Simulation summary

Compound & Case & Theory & Remark & Result \\
\hline
amorphous mixed oxide of indium, gallium and zinc in the atomic proportions 3:1:2 & In atom (bonded to 5 O and 1 H; to 5 O without the defect; 1.95 Å from the defect) at interstitial H (charge -1; as H on metal; nearest metals In at 1.9 Å, In at 2.0 Å, Zn at 2.3 Å, Zn at 2.8 Å and In at 3.2 Å) & r2SCAN & such values missed their lab check, which had only other elements; a learned potential made the glass; usually not the lowest form at this charge & C_Q(¹¹⁵In) 231 MHz; EFG asymmetry parameter η 0.57 \\
amorphous In2O3 & In atom (bonded to 5 O at 2.05 to 2.32 Å), defect-free, quenched sample 6 & LAK on r²SCAN geometries & such values missed their lab check, which had only other elements; a learned potential made the glass & C_Q(¹¹⁵In) -188 MHz \\
amorphous mixed oxide of indium, gallium and zinc in the atomic proportions 2:3:1 & In atom (bonded to 5 O; to 6 O without the defect; 2.60 Å from the defect) at an O vacancy with one H 3.4 Å away (charge -1; as H on metal; the missing O was bonded to 2 In, 1 Ga and 1 Zn; the metals nearest to the vacant site are In at 1.5 Å, In at 1.8 Å, In at 2.6 Å, In at 2.8 Å and Ga at 3.4 Å) & LAK on r²SCAN geometries & such values missed their lab check, which had only other elements; a learned potential made the glass; metals trap two of the electrons, and in HSE06 such forms are almost never as stable as charge +1 & C_Q(¹¹⁵In) 168 MHz \\
amorphous mixed oxide of indium, gallium and zinc in the atomic proportions 2:1:3 & In atom (bonded to 6 O; 3.37 Å from the defect) at interstitial H (charge -1; as a hydroxyl; nearest metals Zn at 2.3 Å, Zn at 2.4 Å, Ga at 2.7 Å, Zn at 2.9 Å and Ga at 3.0 Å) & HSE06 on r²SCAN geometries & such values missed their lab check, which had only other elements; a learned potential made the glass; it may ionize in a larger cell; metals trap two of the electrons, and in HSE06 such forms are almost never as stable as charge +1 & C_Q(¹¹⁵In) -218 MHz \\
amorphous oxide of In and Ga in the atomic ratio 2:1 & In atom (neighbours O at 2.14, 2.17, 2.17, 2.22 and 2.38 Å; H at 1.89 Å; nearest metal Ga at 3.13 Å; 1.89 Å from the defect) at interstitial H (charge -1; as H on metal; nearest metals In at 1.9 Å, In at 2.3 Å, Ga at 3.0 Å, Ga at 3.1 Å and In at 3.2 Å) & LAK on r²SCAN geometries & such values missed their lab check, which had only other elements; a learned potential made the glass; usually not the lowest form at this charge & C_Q(¹¹⁵In) 180 MHz; EFG asymmetry parameter η 0.76 \\
amorphous oxide of In and Ga in the atomic ratio 1:2 & In atom (neighbours O at 2.08, 2.10, 2.14, 2.17 and 2.34 Å; nearest metal Ga at 2.98 Å; 2.14 Å from the defect) at an O vacancy (charge +2; the missing O was bonded to 2 In and 1 Ga; nearest metals Ga at 2.0 Å, In at 2.1 Å, In at 2.5 Å, In at 3.0 Å and In at 3.2 Å) & r2SCAN & such values missed their lab check, which had only other elements; a learned potential made the glass & C_Q(¹¹⁵In) 310 MHz; EFG asymmetry parameter η 0.24 \\
amorphous In-Ga-Zn oxide (In:Ga:Zn = 3:1:1) & In atom (bonded to 5 O; 2.97 Å from the defect) at interstitial H (charge -1; as H on metal; nearest metals Zn at 1.6 Å, In at 1.9 Å, In at 3.0 Å, In at 3.4 Å and In at 3.5 Å) & r2SCAN & such values missed their lab check, which had only other elements; a learned potential made the glass; usually not the lowest form at this charge & C_Q(¹¹⁵In) -198 MHz; EFG asymmetry parameter η 0.33 \\
amorphous oxide of In and Ga in the atomic ratio 1:1 & In atom (bonded to 5 O; to 6 O without the defect; 2.64 Å from the defect) at an O vacancy holding one H (charge +1; as H on metal; the missing O was bonded to 3 In and 1 Ga; nearest metals Ga at 1.9 Å, In at 2.3 Å, In at 2.6 Å, In at 2.7 Å and Ga at 3.6 Å) & HSE06 on r²SCAN geometries & such values missed their lab check, which had only other elements; a learned potential made the glass & C_Q(¹¹⁵In) 208 MHz \\
amorphous mixed oxide of indium, gallium and zinc in the atomic proportions 2:1:1 & In atom (bonded to 5 O; 2.61 Å from the defect) at an O vacancy with one H 2.6 Å away (charge -1; as H on metal; the missing O was bonded to 3 In; the metals nearest to the vacant site are In at 1.7 Å, In at 1.8 Å, In at 2.3 Å, In at 3.1 Å and Ga at 3.4 Å) & r2SCAN & such values missed their lab check, which had only other elements; a learned potential made the glass; it may ionize in a larger cell; metals trap two of the electrons, and in HSE06 such forms are almost never as stable as charge +1 & C_Q(¹¹⁵In) -243 MHz; EFG asymmetry parameter η 0.57 \\
amorphous oxide of In and Ga in the atomic ratio 1:5 & In atom (bonded to 5 O; 3.72 Å from the defect) at an O vacancy holding one H (charge +1; as H on metal; the missing O was bonded to 3 Ga; nearest metals Ga at 2.0 Å, Ga at 2.1 Å, Ga at 2.2 Å, In at 3.5 Å and In at 3.7 Å) & HSE06 on r²SCAN geometries & such values missed their lab check, which had only other elements; a learned potential made the glass & C_Q(¹¹⁵In) -307 MHz \\
amorphous In-Ga-Zn oxide (In:Ga:Zn = 10:1:1) & In atom (bonded to 5 O; 3.65 Å from the defect) at an O vacancy (charge 0; the missing O was bonded to 2 In, 1 Ga and 1 Zn; nearest metals In at 1.4 Å, Ga at 1.7 Å, In at 2.5 Å, Zn at 2.6 Å and In at 3.5 Å) & r2SCAN & such values missed their lab check, which had only other elements; a learned potential made the glass & C_Q(¹¹⁵In) 192 MHz; EFG asymmetry parameter η 0.56 \\
amorphous oxide of In and Ga in the atomic ratio 3:1 & In atom (bonded to 6 O at 2.14 to 2.23 Å), quenched structure 5, no defects & LAK on r²SCAN geometries & such values missed their lab check, which had only other elements; a learned potential made the glass; the sign means little, as η is near 1 & C_Q(¹¹⁵In) -47 MHz \\
amorphous In-Zn oxide (In:Zn = 1:1) & In atom (bonded to 5 O; to 6 O without the defect; 3.78 Å from the defect) at an O vacancy holding one H (charge -1; as H on metal; the missing O was bonded to 1 In and 2 Zn; nearest metals Zn at 1.8 Å, In at 2.4 Å, Zn at 2.4 Å, In at 3.4 Å and Zn at 3.7 Å) & LAK on r²SCAN geometries & such values missed their lab check, which had only other elements; a learned potential made the glass; it may ionize in a larger cell; metals trap two of the electrons, and in HSE06 such forms are almost never as stable as charge +1 & C_Q(¹¹⁵In) 187 MHz \\
amorphous oxide of In and Zn in the atomic ratio 5:1 & In atom (bonded to 5 O; 3.12 Å from the defect) at interstitial H (charge -1; as H on metal; nearest metals In at 1.8 Å, In at 2.3 Å, In at 2.5 Å, In at 3.1 Å and In at 3.1 Å) & LAK on r²SCAN geometries & such values missed their lab check, which had only other elements; a learned potential made the glass; usually not the lowest form at this charge; includes a lasting rearrangement of the glass & C_Q(¹¹⁵In) 162 MHz \\
amorphous In-Ga-Zn oxide (In:Ga:Zn = 4:1:1) & In atom (bonded to 5 O; 3.82 Å from the defect) at an O vacancy holding one H (charge +1; as H on metal; the missing O was bonded to 4 In; nearest metals In at 2.1 Å, In at 2.2 Å, In at 2.3 Å, In at 2.8 Å and In at 3.8 Å) & r2SCAN & such values missed their lab check, which had only other elements; a learned potential made the glass & C_Q(¹¹⁵In) 269 MHz; EFG asymmetry parameter η 0.11 \\
amorphous mixed oxide of indium, gallium and zinc in the atomic proportions 5:1:3 & In atom (bonded to 5 O at 2.04 to 2.26 Å), quenched structure 5, no defects & LAK on r²SCAN geometries & such values missed their lab check, which had only other elements; a learned potential made the glass & C_Q(¹¹⁵In) 336 MHz \\
amorphous mixed oxide of indium, gallium and zinc in the atomic proportions 1:3:2 & In atom (bonded to 5 O; 3.44 Å from the defect) at an O vacancy (charge +2; the missing O was bonded to 1 In and 2 Ga; nearest metals Ga at 2.4 Å, In at 2.5 Å, Ga at 2.5 Å, Zn at 2.9 Å and Zn at 3.3 Å) & HSE06 on r²SCAN geometries & such values missed their lab check, which had only other elements; a learned potential made the glass & C_Q(¹¹⁵In) -203 MHz \\
amorphous mixed oxide of indium, gallium and zinc in the atomic proportions 5:1:6 & In atom (bonded to 5 O at 2.10 to 2.23 Å), quenched structure 7, no defects & LAK on r²SCAN geometries & such values missed their lab check, which had only other elements; a learned potential made the glass & C_Q(¹¹⁵In) 167 MHz \\
amorphous In-Ga-Zn oxide (In:Ga:Zn = 1:2:1) & In atom (bonded to 4 O; to 6 O without the defect; 3.38 Å from the defect) at an O vacancy holding one H (charge +1; as H on metal; the missing O was bonded to 1 In and 2 Ga; nearest metals Ga at 1.8 Å, Ga at 2.2 Å, In at 3.3 Å, In at 3.4 Å and Ga at 3.5 Å) & LAK on r²SCAN geometries & such values missed their lab check, which had only other elements; a learned potential made the glass & C_Q(¹¹⁵In) -287 MHz \\
amorphous In-Ga-Zn oxide (In:Ga:Zn = 3:2:1) & In atom (bonded to 5 O; 2.45 Å from the defect) at interstitial H (charge +1; as a hydroxyl; nearest metals Zn at 2.3 Å, In at 2.4 Å, In at 2.6 Å, In at 2.7 Å and In at 3.5 Å) & HSE06 on r²SCAN geometries & such values missed their lab check, which had only other elements; a learned potential made the glass & C_Q(¹¹⁵In) 165 MHz \\
amorphous oxide of In and Zn in the atomic ratio 1:5 & In atom (bonded to 5 O; 2.05 Å from the defect) at an O vacancy (charge +2; the missing O was bonded to 1 In and 2 Zn; nearest metals In at 2.1 Å, Zn at 2.3 Å, Zn at 2.4 Å, Zn at 3.1 Å and Zn at 3.1 Å) & HSE06 on r²SCAN geometries & such values missed their lab check, which had only other elements; a learned potential made the glass & C_Q(¹¹⁵In) 254 MHz \\
amorphous In-Zn oxide (In:Zn = 1:3) & In atom (bonded to 5 O at 2.09 to 2.20 Å), defect-free, quenched sample 7 & LAK on r²SCAN geometries & such values missed their lab check, which had only other elements; a learned potential made the glass & C_Q(¹¹⁵In) -124 MHz \\
amorphous mixed oxide of indium, gallium and zinc in the atomic proportions 1:1:4 & In atom (bonded to 4 O; 3.53 Å from the defect) at an O vacancy holding two H (charge +2; as one H on metal and a hydroxyl; the missing O was bonded to 1 In, 1 Ga and 2 Zn; nearest metals Ga at 1.9 Å, Zn at 2.0 Å, In at 2.6 Å, Ga at 3.3 Å and Zn at 3.5 Å) & HSE06 on r²SCAN geometries & such values missed their lab check, which had only other elements; a learned potential made the glass; the structure isn't a minimum in HSE06 & C_Q(¹¹⁵In) -187 MHz \\
low-density a-InGaZnO4 (ρ = 5.24 g/cm³) & In atom (bonded to 5 O; 3.73 Å from the defect) at interstitial H (charge +1; as a hydroxyl; nearest metals Zn at 2.4 Å, Zn at 2.4 Å, Zn at 2.7 Å, In at 2.8 Å and Ga at 2.9 Å) & r2SCAN & such values missed their lab check, which had only other elements; a learned potential made the glass; includes a lasting rearrangement of the glass; the sign means little, as η is near 1 & C_Q(¹¹⁵In) 228 MHz; EFG asymmetry parameter η 0.94 \\